EAM (force field) predicts that Au₂Ag₇ (P-62m) has a bulk modulus of 106 GPa.
PET-OMAD-S (machine-learned potential) gives Nb₃VIr₄ (I4/mmm) a bulk modulus of 265 GPa.
PET-OMat-S (machine-learned potential) predicts that Hf2Au3 (P4/nmm) has a bulk modulus of 147 GPa.
PET-OMAD-S (machine-learned potential) gives TiIn₃ (I4/mmm) a bulk modulus of 82 GPa.
EAM (force field) predicts that ZrFePd4 (F-43m) has a bulk modulus of 206 GPa.
PBEsol gives CdIn₂GeAs₄ (I-42m) a bulk modulus of 59 GPa.
SevenNet-0 (machine-learned potential) gives Ni₆Cu₅Al (Immm) a bulk modulus of 179 GPa.
optB88-vdW gives Cd₂SnPbP₄ (I-4) a bulk modulus of 51 GPa.